La2OSe2 in Cmc21, orthorhombic, (110) slab, 4.0 Å film / PBEsol / EA 2.66 eV